Simulation summary

Sb2S3 (space group No. 166), under biaxial strain of +2.4% in the (0001) plane, other dimensions fixed by PBE+D3(BJ) (remark: without LO-TO splitting) → maximum zone-center phonon frequency (no LO-TO splitting) 271 cm-1